Calculated properties

Crystal & Case & Method & Remark & E_a (relative to the adsorbed state) [eV] & ΔE‡ measured from the infinitely separated reactants [eV] & Activation energy of the reverse reaction starting from the adsorbed products [eV] & Maximum uphill energy along the full pathway through desorption, from any state to any later one [eV] \\
\hline
α-cristobalite SiO2(101) surface with a single-silanol density of 4.9 nm⁻² & reaction O-Cr(C5H5)* + H2O → O-Cr(OH)* + CpH (co-reactant's ligand exchange; following O-H* + CrCp2 → O-Cr(C5H5)* + CpH; the grafted Cr is bonded to one O and one OH of the surface), 1.63 nm² surface cell & r2SCAN+rVV10 & this method missed its lab check on barriers; a lower path may exist & 0.98 & 0.10 & 0.70 & 1.61 \\